{"formula": "orthorhombic CaRhSe3", "sg": "Cmcm", "case": "biaxially strained by +1% in the (001) plane", "xc": "MACE-MPA-0 (machine-learned potential)", "atomic volume [Å^3/atom]": 22}